DFT results

* NiO (Fm-3m): DFT-HSE06 largest atomic moment 1.68 μB, magnetisation 0.00 T, lead of parallel spins over the best other order -107 meV per magnetic atom [expt.: ordered moment 1.8 μB (for Ni, antiferromagnetic)]
* BaSr2Mn6N6 (R-3, rhombohedral): r²SCAN+rVV10 density 5.70 g/cm³, energy above competing phases 83 meV/atom, cohesive energy 4.37 eV/atom
* RbKGe2Cl6 (P21, monoclinic): r²SCAN+rVV10 formation energy -1.54 eV/atom
* MnOF2 (C2/c, monoclinic): r²SCAN+U magnetic moment 0.75 μB/atom